{"formula": "Sc2In2C", "sg": "#166", "xc": "LDA", "remark": "doubtful: it includes the strain energy of another functional's geometry", "enthalpy of formation [eV atom⁻¹]": -0.50}
{"formula": "PbSn4O9", "sg": "C2", "xc": "r2SCAN", "enthalpy of formation [eV atom⁻¹]": -1.60}
{"formula": "Sn2GeSe2S", "sg": "#8", "xc": "HSE06", "enthalpy of formation [eV atom⁻¹]": -0.30}
{"formula": "BaSrCaFeO5", "sg": "#44", "xc": "OFR2", "remark": "doubtful: it includes the strain energy of another functional's geometry", "enthalpy of formation [eV atom⁻¹]": -2.45}
{"formula": "MgCd2Se2Te", "sg": "Cm", "xc": "WC", "remark": "doubtful: it includes the strain energy of another functional's geometry", "enthalpy of formation [eV atom⁻¹]": -0.68}
{"formula": "LiZn2InO4", "sg": "#121", "xc": "PBEsol", "enthalpy of formation [eV atom⁻¹]": -1.61}
{"formula": "Pb4SnS3Se2", "sg": "#44", "xc": "LDA", "enthalpy of formation [eV atom⁻¹]": -0.57}
{"formula": "Ta2Ru2PtCo3", "sg": "C2/m", "xc": "PBEsol", "enthalpy of formation [eV atom⁻¹]": -0.29}